First-principles data

Crystal, Space group, Functional, Result
SrCo₂Ge₂ (strontium cobalt germanide), I4/mmm, DFT (r2SCAN), n(Co 3d) per atom summed over filled states 7.9; occupied Co 3d band center relative to the Fermi level -2.11 eV; n(Ge 4s) per atom summed over filled states 1.6; occupied Ge 4s band center relative to the Fermi level -8.88 eV; n(Ge 4p) per atom summed over filled states 3.3; occupied Ge 4p band center relative to the Fermi level -2.98 eV
C₁₈H₂₂Br₄Hg₂S₂, P1̄, hybrid DFT (HSE06), "calculated minimum direct band gap 3.93 eV; calculated band gap including spin-orbit coupling 3.90 eV; calculated direct gap Eg,dir with spin-orbit coupling included 3.92 eV"